Simulation summary

Crystal & System & Method & Remark & W 4f7/2 core-level binding energy relative to E_F (calibrated against one experimental peak) [eV] & Tungsten 4f7/2 core-electron binding energy shift (ΔCEBE) from the same level in the substrate [eV] \\
\hline
bare W(110) surface & surface W atom (bonded to 10 W, and to Cl of the adsorbate; level with the adsorbate-free surface's top heavy atom; one of 7 alike) beside reacted NbCl5 (split into Cl2Nb (on W) and 3 × Cl (on W)), coverage 0.88 × 10¹⁴ cm⁻² & PBEsol ΔSCF on r2SCAN+rVV10 geometries & its lab check passed, but had no case like this; other products may be lower & 31.28 & -0.11 \\